Calculated properties

At the r2SCAN+U level, Mg₃₀ZnMnO₃₂ (space group P4/mmm, #123) shows a DOS effective mass md* of the conduction band of 0.24 mₑ, a Nc at 300 K of 3e+18 cm⁻³, a ΔE to next CB (same spin) of 1.05 eV, an exchange splitting between the conduction band minima of the two spin channels of 0.08 eV, an effective mass of holes of 3.5 mₑ and a hole DOS effective mass of 3.9 mₑ.